Computed values

product complex of the gas-phase ligand exchange ScCp3 + AlCl3 → ScCp2Cl + AlCpCl2, singlet
functional: ωB97M-V//ωB97X-D3(BJ)
remark: not checked against measurements
relative enthalpy at 298 K (vs. separated reactants): -175.6 kJ/mol

reactant complex of the gas-phase protolysis Ru(Me-amd)2(CO)2 + HCOOH → Ru(Me-amd)(HCOO)(CO)2 + HMe-amd, singlet; HMe-amd: N,N'-dimethylacetamidine, Me-amd: N,N'-dimethylacetamidinate
functional: ωB97M-V//ωB97X-D3(BJ)
remark: not checked against measurements
relative enthalpy at 298 K (vs. separated reactants): -47.8 kJ/mol

intermediate of the gas-phase ligand exchange Pt(MeCp)(CH3)3 + Al(C2H5)3 → Pt(C2H5)(MeCp)(CH3)2 + Al(C2H5)2(CH3), singlet, with both the old and the new bonds
functional: PW6B95-D3(BJ)//ωB97X-D3(BJ)
remark: not checked against measurements
relative enthalpy at 298 K (vs. separated reactants): 30.2 kJ/mol

the product complex of the gas-phase abstraction MoF5 + SiCl3 → MoF4 + SiCl3F, triplet
functional: r²SCAN-D4//ωB97X-D3(BJ)
remark: not checked against measurements
relative enthalpy at 298 K (vs. separated reactants): -237.2 kJ/mol

entrance-channel complex of the gas-phase TaCl₅ + CH₃SH → Ta(CH₃S)Cl₄ + HCl protolysis, singlet
functional: r²SCAN-D4//ωB97X-D3(BJ)
remark: not checked against measurements
relative enthalpy at 298 K (vs. separated reactants): -69.8 kJ/mol

the reactant complex of the gas-phase protolysis Ti(CH3)Cl3 + HN(CH3)2 → Ti(N(CH3)2)(CH3)Cl2 + HCl, singlet
functional: ωB97M-V//ωB97X-D3(BJ)
remark: not checked against measurements
relative enthalpy at 298 K (vs. separated reactants): -71.1 kJ/mol

reactant complex (RC) for the insertion reaction Nb(CH₃)₃Cl₂ + SiF₂ → Nb(SiClF₂)(CH₃)₃Cl in the gas phase, singlet
functional: PBE0-D3(BJ)//ωB97X-D3(BJ)
remark: not checked against measurements
relative enthalpy at 298 K (vs. separated reactants): -20.6 kJ/mol

reactant complex of the gas-phase ligand exchange Mo(CH2CHCH2)Cp(CO)2 + Al(CH3)2Cl → MoCpCl(CO)2 + Al(CH2CHCH2)(CH3)2, singlet
functional: ωB97M-V//ωB97X-D3(BJ)
remark: not checked against measurements
relative enthalpy at 298 K (vs. separated reactants): -67.4 kJ/mol

the reactant complex of the gas-phase ligand exchange WH2Br3 + SiH4 → WH3Br2 + SiH3Br, doublet
functional: PW6B95-D3(BJ)//ωB97X-D3(BJ)
remark: not checked against measurements; strong spin-orbit coupling is left out
relative enthalpy at 298 K (vs. separated reactants): -19.7 kJ/mol

exit-channel complex of the protolysis MoHCl₃(g) + H₂(g) → MoH₂Cl₂(g) + HCl(g), triplet
functional: ωB97M-V//ωB97X-D3(BJ)
remark: not checked against measurements
relative enthalpy at 298 K (vs. separated reactants): 102.6 kJ/mol

entrance-channel complex of the gas-phase Pt(CH₃)(OH)(CO)₂ + H₂O → Pt(OH)₂(CO)₂ + CH₄ protolysis, singlet
functional: r²SCAN-D4//ωB97X-D3(BJ)
remark: not checked against measurements
relative enthalpy at 298 K (vs. separated reactants): -31.2 kJ/mol

product complex of the gas-phase ligand exchange Cu(dmap)2 + Al(CH3)2Cl → Cu(dmap)Cl + Al(dmap)(CH3)2, doublet; dmap: 1-dimethylamino-2-propoxide
functional: r²SCAN-D4//ωB97X-D3(BJ)
remark: not checked against measurements
relative enthalpy at 298 K (vs. separated reactants): -227.9 kJ/mol

the product complex of the gas-phase ligand exchange MoO2(CH3)Cl + Al(CH3)3 → MoO2(CH3)2 + Al(CH3)2Cl, singlet
functional: PBE0-D3(BJ)//ωB97X-D3(BJ)
remark: not checked against measurements
relative enthalpy at 298 K (vs. separated reactants): -155.2 kJ/mol

reactant complex of the gas-phase abstraction Al(CH3CH(CH3)O)(CH3)2 + O → Al(CH3C(CH3)O)(CH3)2 + OH, triplet
functional: r²SCAN-D4//ωB97X-D3(BJ)
remark: not checked against measurements
relative enthalpy at 298 K (vs. separated reactants): -186.2 kJ/mol

the product complex of the gas-phase protolysis Hf(N(CH3)2)4 + HI → Hf(N(CH3)2)3I + HN(CH3)2, singlet
functional: r²SCAN-D4//ωB97X-D3(BJ)
remark: not checked against measurements
relative enthalpy at 298 K (vs. separated reactants): -170.0 kJ/mol

the product complex of the gas-phase ligand exchange MoOCl3 + Al(N(CH3)2)3 → MoO(N(CH3)2)Cl2 + Al(N(CH3)2)2Cl, doublet
functional: r²SCAN-D4//ωB97X-D3(BJ)
remark: not checked against measurements
relative enthalpy at 298 K (vs. separated reactants): -267.2 kJ/mol

product complex of the gas-phase reaction Zr(N(CH3)2)4 + C6H5OH → Zr(OC6H5)(N(CH3)2)3 + HN(CH3)2, singlet; second reactant: a molecular model of a phenolic hydroxyl; surface modeled: an oxidised carbon mask, or a resist
functional: r²SCAN-D4//ωB97X-D3(BJ)
remark: not checked against measurements
relative enthalpy at 298 K (vs. separated reactants): -146.5 kJ/mol

intermediate of the gas-phase silylation Rh(hfac)(CO)2 + SiHCl3 → Rh(SiCl3)(CO)2 + Hhfac, singlet, whose only reacting bonds are the old Rh-O and the new Rh-Si; Hhfac: hexafluoroacetylacetone (enol), hfac: hexafluoroacetylacetonate
functional: PW6B95-D3(BJ)//ωB97X-D3(BJ)
remark: not checked against measurements
relative enthalpy at 298 K (vs. separated reactants): 4.8 kJ/mol

reactant complex of the gas-phase oxidative addition Cu(acac) + HCl → CuH(acac)Cl, singlet; acac: acetylacetonate
functional: ωB97M-V//ωB97X-D3(BJ)
remark: not checked against measurements
relative enthalpy at 298 K (vs. separated reactants): -51.2 kJ/mol

intermediate species in the gas-phase formation of Zr(SiHCl₂)Cl₃ from ZrCl₄ and SiHCl via insertion, singlet, with both the old and the new bonds, off the path
functional: PBE0-D3(BJ)//ωB97X-D3(BJ)
remark: not checked against measurements
relative enthalpy at 298 K (vs. separated reactants): -109.3 kJ/mol

reactant adduct of the vapor-phase abstraction step Ti(CH₃)Cl₃ + OH → Ti(CH₂)Cl₃ + H₂O, doublet
functional: ωB97M-V//ωB97X-D3(BJ)
remark: not checked against measurements
relative enthalpy at 298 K (vs. separated reactants): -87.8 kJ/mol

product complex of the vapor-phase ligand redistribution NbF₅ + SiCl(CH₃)₃ → NbClF₄ + SiF(CH₃)₃, singlet
functional: r²SCAN-D4//ωB97X-D3(BJ)
remark: not checked against measurements
relative enthalpy at 298 K (vs. separated reactants): -67.0 kJ/mol

reactant complex of the gas-phase oxidative addition RhCp(CO) + PH3 → RhH(PH2)Cp(CO), singlet
functional: PW6B95-D3(BJ)//ωB97X-D3(BJ)
remark: not checked against measurements
relative enthalpy at 298 K (vs. separated reactants): -188.2 kJ/mol

an intermediate of the gas-phase ligand exchange NiCl2 + AlH(CH3)2 → NiHCl + Al(CH3)2Cl, triplet, with both the old and the new bonds
functional: r²SCAN-D4//ωB97X-D3(BJ)
remark: not checked against measurements
relative enthalpy at 298 K (vs. separated reactants): -170.7 kJ/mol